With r²SCAN+rVV10, we obtain for polar o-ZrO2 with 6.25% of the cations replaced by Nd and 1.56% of the O sites left vacant as compensation (Zr30Nd2O63 SQS (one configuration), (111) film strained biaxially by -2%, collective polarization reversal, anions crossing the cation planes, Pbcm-mediated) a mean anion–cation relative displacement of 0.687 Å and a path-averaged effective charge of an anion of -2.02 e.